DFT results

perite (BiClO$_2$Pb) by DFT (r2SCAN) -> isochoric specific heat at 298 K 0.230 J/(g K)
tetragonal F$_4$PbPd (I4/mcm, tetragonal) by DFT (r2SCAN) -> isochoric specific heat at 298 K 0.341 J/(g K)